Simulation summary

We ran RPBE//rev-vdW-DF2 on B2 adsorbed on Mo(321) (remark: the same calculation in rev-vdW-DF2 missed its lab check) and found that its formation energy (reference species: BH<sub>3</sub>(g), H<sub>2</sub>(g)) is -2.42 eV. When CHCHCHCHCH adsorbed on the Ir (111) facet is calculated with r2SCAN+rVV10//rev-vdW-DF2 (remark: the same calculation in rev-vdW-DF2 missed its lab check), the formation energy (reference species: CH<sub>4</sub>(g), H<sub>2</sub>(g)) is 4.14 eV. We ran RPBE//rev-vdW-DF2 on P2 adsorbed on the Ru (10-15) facet (remark: the same calculation in rev-vdW-DF2 missed its lab check; some starts fell apart, so it may be short-lived) and found that its formation energy (reference species: PH<sub>3</sub>(g), H<sub>2</sub>(g)) is -3.23 eV. When F at an interstitial site in low-density amorphous InGaZnO<sub>4</sub>, ρ = 5.53 g cm⁻³ (at a site where it rests at charge -1 as a fluoride ion, with F bonded to Ga at 2.04 Å, In at 2.31 Å, Fermi level at the conduction band minimum, against ½F2) is calculated with HSE06 (remark: a learned potential made the glass; not checked against measurements; one site in one model), the energy of formation for charge state -1 is -3.03 eV. When vacant O site near the junction of Si<sub>4</sub>O<sub>5</sub>N<sub>2</sub> with the (001) surface of Si (3.4 Å into the amorphous Si4O5N2 from interface 2, at a site bonded to 2 Si, Fermi level at the VBM of Si, against O2 molecules) is calculated with HISS (remark: one site in one model; not checked against measurements), the formation energy for a defect charge of +2 is 7.08 eV, the formation energy for a defect charge of +1 is 7.32 eV and the formation energy for a defect charge of 0 is 6.39 eV. When CH<sub>2</sub>CHCHC adsorbed on the Rh (211) facet is calculated with RPBE//rev-vdW-DF2 (remark: the same calculation in rev-vdW-DF2 missed its lab check), the formation energy (reference species: CH<sub>4</sub>(g), H<sub>2</sub>(g)) is 4.27 eV. When Cp adsorbed on Si-terminated CoSi2(111) is calculated with r2SCAN+rVV10//rev-vdW-DF2 (remark: the same calculation in rev-vdW-DF2 missed its lab check), the formation energy (reference species: CH<sub>4</sub>(g), H<sub>2</sub>(g)) is 5.90 eV.